crystal; space group; system; method; remark; surface formation energy [J m⁻²]; lab value
t-zirconium(IV) oxide; -; (100) slab, film thickness 9.1 Å; revTPSS; doubtful: it includes the strain energy of another functional's geometry; 1.5; ZrO2 (tetragonal, P42/nmc): mean surface energy 0.9 J/m² (nanostructure, surface enthalpy, nanocrystalline samples, area from XRD crystallite size, oxide melt solution calorimetry)
L21 VMn₂Al; -; (110) slab, film thickness 6.1 Å; MACE-MPA-0 (machine-learned potential); -; 2.3; -
Ti₂CSi; No. 31; (100) slab, film thickness 7.5 Å; PBE; -; 2.0; -
D022 titanium trialuminide; -; (100) slab, film thickness 7.6 Å; PBE; doubtful: it includes the strain energy of another functional's geometry; 1.8; -
Fe2CoPd; P4/mmm; (110) surface, 3.9 Å film; LDA; doubtful: it includes the strain energy of another functional's geometry; 2.6; -
thortveitite-type magnesium diarsenate; No. 12; (110) slab, film thickness 10.2 Å; PBEsol; -; 0.6; -
NiCuZn₂; No. 47; (110) slab, film thickness 6.3 Å; vdW-DF-C09; doubtful: it includes the strain energy of another functional's geometry; 2.1; -
WMo₃; No. 123; (110) slab, film thickness 9.0 Å; PET-OMAD-S (machine-learned potential); -; 3.1; -
RuNiAl₂; No. 123; (110) slab, film thickness 6.3 Å; PBE; doubtful: it includes the strain energy of another functional's geometry; 1.9; -
Ti₂GeSi₃; No. 5; (100) slab, film thickness 4.2 Å; LDA; doubtful: it includes the strain energy of another functional's geometry; 1.8; -
VNbO₄; No. 113; (100) slab, film thickness 7.1 Å; PBE; -; 0.9; -
hexagonal tungsten silicide; No. 180; (0001) slab, film thickness 8.8 Å; PBEsol; -; 2.2; -
SrMg₂CO; No. 156; (11-20) slab, film thickness 7.5 Å; PBEsol; -; 0.9; -
ScInGaN₃; No. 156; (11-20) slab, film thickness 9.5 Å; r2SCAN; doubtful: it includes the strain energy of another functional's geometry; 2.0; -
ThCr2Si2-type LaCo₂P₂; -; (101) slab, film thickness 10.6 Å; PBEsol; -; 1.5; -
Hf2Ta3; C2/m; (001) surface, 8.7 Å film; PBE; doubtful: it includes the strain energy of another functional's geometry; 2.2; -
Ti₃CN₂; No. 164; (10-10) slab, film thickness 7.9 Å; PBE; -; 2.9; -
TaMoN; P4/nmm; (100) surface, 6.2 Å film; PBEsol; doubtful: it includes the strain energy of another functional's geometry; 3.5; -
tetragonal silver gallium disulfide; -; (110) slab, film thickness 4.1 Å; PET-OMat-S (machine-learned potential); -; 0.3; -
TaInSe₂; No. 187; (11-20) slab, film thickness 8.5 Å; SevenNet-l3i5 (machine-learned potential); -; 0.7; -
α-LiAlO2; R-3m; (11-20) surface, 7.1 Å film; PBE; -; 2.0; -
AuCuIn; No. 63; (001) slab, film thickness 9.1 Å; PBE; -; 0.8; -
Al₂B₂As₃Sb; No. 8; (010) slab, film thickness 5.6 Å; PBEsol; -; 0.8; -
zinc silicon nitride; No. 166; (11-20) slab, film thickness 5.6 Å; RPBE; doubtful: it includes the strain energy of another functional's geometry; 1.3; -
Al₂GaP₂As; No. 156; (11-20) slab, film thickness 7.9 Å; PBE; -; 0.8; -
CdZnTe₂; No. 160; (11-20) slab, film thickness 9.0 Å; PET-MAD-S 1.6 (machine-learned potential); -; 0.3; -
NiAs-type NiBi; P63/mmc; (10-10) surface, 10.7 Å film; r2SCAN; doubtful: it includes the strain energy of another functional's geometry; 0.7; -
Na₃BiO₄; No. 121; (100) slab, film thickness 5.2 Å; LDA; doubtful: it includes the strain energy of another functional's geometry; 0.8; -
Ga2AlP2Sb; P3m1; (11-20) surface, 6.0 Å film; PET-OMat-S (machine-learned potential); -; 0.6; -
PdPb2; I4/mcm; (101) surface, 11.1 Å film; r2SCAN; doubtful: it includes the strain energy of another functional's geometry; 0.5; -
Te; P3121; (0001) surface, 10.0 Å film; PET-OMat-S+D3(BJ) (machine-learned potential); -; 0.5; -
Ru2Rh; C2/c; (001) surface, 6.4 Å film; LDA; -; 3.0; -